DFT results

Crystal, Functional, O-H distance in the transition state (breaking bond) [Å], H-O distance in the transition state (forming bond) [Å], Magnitude of the transition state's imaginary frequency (rigid slab) [cm-1], Net Bader charge on the adsorbate in the transition state [e], Zero-point correction to the forward barrier [eV]
the reaction H2O* + O* → 2 OH* on Ir(211), rev-vdW-DF2, 1.16, 1.27, 702, -0.68, -0.10